Simulation summary

SrRuNiO₆ [No. 149] by TM -> density of states within about 0.4 eV of the Fermi level 0.378 states/eV per atom, spin polarisation near the Fermi level 65.12 %, largest spin moment on one atom 1.209 μB
Mn3GeSn2 [P6/mmm], Mg substituting for Sn, 1 in 12 by GGA-PBEsol -> substitution energy 0.91 eV